Simulation summary

1. initially clean TiO$_{2}$-ended tetragonal SrTiO$_{3}$(001) slab in which 9.9 O nm⁻² have each been replaced by 2 F, reaction O(surface) + F2(g) → 2 F(surface) + 1/2 O2(g), 1.21 nm² cell: r²SCAN+rVV10 (remark: not checked against measurements; a rebuilt layer, which a real surface needn't reach; the slab may be too thin) average reaction energy from zero to this coverage -5.27 eV
2. S adsorbed on clean Ge(100)-p(2×2) with tilted dimers, 12.5 atoms/nm², reaction 1/2 S2(g) → S(surface), 1.28 nm² cell: r²SCAN+rVV10 (remark: this method missed its lab check on metals; a rebuilt layer, which a real surface needn't reach) average reaction energy from zero to this coverage -1.55 eV, mean ΔE$_{rxn}$ from 9.4 nm⁻² up to this coverage -1.11 eV
3. pristine monoclinic WO$_{3}$(001) slab after swapping 1.8 O atoms per nm² for 2 Cl atoms each, reaction O(surface) + 2 HCl(g) → 2 Cl(surface) + H2O(g), 1.08 nm² cell: HSE06//r²SCAN+rVV10 (remark: not checked against measurements) average reaction energy from zero to this coverage -0.12 eV, mean ΔE$_{rxn}$ from 0.9 nm⁻² up to this coverage -0.35 eV
4. amorphous Al$_{2}$O$_{3}$ with 7.2 S-for-O substitutions per nm² on its originally clean surface, reaction O(surface) + H2S(g) → S(surface) + H2O(g), 1.11 nm² cell: r²SCAN+rVV10 (remark: not checked against measurements; a rebuilt layer, which a real surface needn't reach; one patch of a glass that a learned potential made) average reaction energy from zero to this coverage 0.65 eV, mean ΔE$_{rxn}$ from 5.4 nm⁻² up to this coverage 0.87 eV
5. TaN(100) slab (cubic polymorph), initially bare, with F surface coverage of 20.8 atoms per square nanometre, reaction HF(g) → F(surface) + 1/2 H2(g), 0.77 nm² cell: RPBE//r²SCAN+rVV10 (remark: not checked against measurements; a rebuilt layer, which a real surface needn't reach; r2SCAN+rVV10's magnetism here may be an artefact; the slab may be too thin; the starting surface has a lower form) average reaction energy from zero to this coverage -1.49 eV
6. 4H-SiC(000-1), with one H on each top C atom, after adsorbing 6.1 HCl per nm², reaction HCl(g) → HCl(surface, split or whole), 0.98 nm² cell: r²SCAN+rVV10 (remark: this method missed its lab check on metals; a rebuilt layer, which a real surface needn't reach; on the hexagonally stacked one of this polytype's two terraces) average reaction energy from zero to this coverage -0.67 eV, mean ΔE$_{rxn}$ from 4.1 nm⁻² up to this coverage -0.66 eV
7. hydroxyl-terminated MgO(111) slab with 13.1 bridging OH per nm², modified by substituting F for 1.1 OH per nm², reaction OH(surface) + 1/2 F2(g) → F(surface) + 1/2 O2(g) + 1/2 H2(g), 0.92 nm² cell: rev-vdW-DF2//r²SCAN+rVV10 (remark: not checked against measurements) average reaction energy from zero to this coverage -1.20 eV
8. hydroxyl-terminated monoclinic-phase ZrO$_{2}$(001) carrying 7.5 bridging OH groups per nm², after 0.9 OH groups per nm² were each replaced by one F, reaction OH(surface) + 1/2 F2(g) → F(surface) + 1/2 O2(g) + 1/2 H2(g), 1.07 nm² cell: RPBE//r²SCAN+rVV10 (remark: not checked against measurements) average reaction energy from zero to this coverage -0.92 eV